DFT results

According to r2SCAN, S diffusion along the coincidence interface between Cu (111) and the Al-terminated (0001) face of α-Al2O3 (periodic interface cell with 13:4 surface cells, 13.9° between the lattices, Al2O3 strain -4.2% × -4.2%) (remark: this method missed its lab check; an idealized interface; metastable, as the host can rebuild around the defect; the cell's two interfaces act on each other across the thin layer) has an energy of the S interstitial or interstitialcy above the most stable state of S there of 0.76 eV.